Simulation summary

At the HSE06 (partly with r2SCAN force constants) + T-matrix and Boltzmann transport level, As on N's site in wurtzite InN [P63mc] (neutral, averaged over directions) (remark: the same calculation in r2SCAN missed its lab check) shows a defect concentration giving ΔκL/κL,0 = −10% at 300 K of 5e+18 per cm³ and a defect concentration giving ΔκL/κL,0 = −50% at 300 K of 8.7e+19 per cm³.
According to r2SCAN + T-matrix and Boltzmann transport, iron at an interstitial site in germanium (neutral charge state, spin magnetic moment 2 μB) (remark: this method missed its lab check; leaves out scattering by the defect's spin or reorientation; sensitive to a small gap between the defect's levels) has a defect concentration giving ΔκL/κL,0 = −10% at 300 K of 1.9e+19 per cm³ and a defect concentration giving ΔκL/κL,0 = −50% at 300 K of 3.6e+20 per cm³.